Simulation summary

PBEsol on HSE06 geometries run on m-hafnium dioxide, H at an interstitial site paired with an O interstitial, q = 0, S = 1/2, approximately C1 symmetry (remark: this charge is never the stable one) finished: total spin-up minus spin-down population of the H atoms = 0.01 electrons, total spin-up minus spin-down population of the Hf atoms = -0.01 electrons, total spin-up minus spin-down population of the O atoms = 1.00 electrons
hybrid DFT (HSE06) run on alpha-quartz silicon dioxide, O vacancy defect paired with H at an interstitial site, q = 0, S = 1/2, approximately C1 symmetry (remark: this charge is never the stable one) finished: total spin-up minus spin-down population of the H atoms = 0.00 electrons, total spin-up minus spin-down population of the O atoms = 0.36 electrons, total spin-up minus spin-down population of the Si atoms = 0.64 electrons
hybrid DFT (HSE06) run on Si2N2O (space group Cmc21), vacancy of N next to interstitial H, charge +1, spin 1/2, about C1 symmetry (remark: this charge is never the stable one) finished: total spin-up minus spin-down population of the H atoms = 0.21 electrons, total spin-up minus spin-down population of the N atoms = 0.20 electrons, total spin-up minus spin-down population of the O atoms = 0.07 electrons, total spin-up minus spin-down population of the Si atoms = 0.52 electrons